Within optB86b-vdW on r2SCAN geometries, chromium on the molybdenum site in molybdenum mononitride (MoN) [Pnma] (Δμi ≤ 0 and vacancy E_f ≥ 0 as the only bounds on the rich limits, no limits from other compounds) (remark: not checked against measurements; the perfect host can distort, which makes this less sure) is found to have a dissolution energy of Cr from bulk Cr (Mo-rich) of 0.13 eV and a dissolution energy of Cr from bulk Cr (N-rich) of -0.94 eV.
Within RPBE on r2SCAN geometries, cadmium on the rhodium site in rhodium aluminide (RhAl) [Pm-3m] (Δμi ≤ 0 and vacancy E_f ≥ 0 as the only bounds on the rich limits, no limits from other compounds) (remark: not checked against measurements; may not be converged with the cell's size) is found to have a dissolution energy of Cd from bulk Cd (Rh-rich) of 3.50 eV and a dissolution energy of Cd from bulk Cd (Al-rich) of 1.92 eV.
Ru interstitial in a-Sc2O3 (q = -1, EF = Eg/2 above the VBM, average of the lowest-energy sites of all cells) was studied in r2SCAN+rVV10 on r2SCAN geometries (remark: not checked against measurements; a learned potential made the glass), where its incorporation energy with respect to bulk Ru equals 4.56 eV and its E_sol (ref. free Ru atom) equals -2.11 eV.
Within PBEsol on rescaled r2SCAN geometries, S trapped at a vacancy of C in tungsten carbide (WC) [P-6m2] (S adjacent to 6 W and 8 C, including the cost of creating the C vacancy, relative to gas-phase S2 and pure carbon) (remark: not checked against measurements) is found to have an E_sol (no ZPE) of -0.11 eV and a ΔE_sol (with r2SCAN ZPE correction) of -0.04 eV.
Bi interstitial in a-Mo2C (seeded in the largest open-volume sites and relaxed, site-averaged) was studied in RPBE on r2SCAN geometries (remark: not checked against measurements; a learned potential made the glass), where its incorporation energy with respect to bulk Bi equals 3.40 eV.
Interstitial ruthenium in Ta4N5 [I4/m] was studied in r2SCAN (remark: not checked against measurements), where its heat of solution of Ru from bulk ruthenium equals 3.59 eV.
Within PBEsol on r2SCAN geometries, interstitial ruthenium in palladium silicide (Pd2Si) [P-62m] (remark: not checked against measurements; it pushes an atom of Pd off its site) is found to have a heat of solution of Ru from bulk ruthenium of 1.32 eV.
Within r2SCAN, Ga on Ta's site in TaB2 [P6/mmm] (remark: not checked against measurements; the ideal crystal is unstable in this method) is found to have a solution energy of Ga relative to bulk Ga and bulk Ta of 4.20 eV.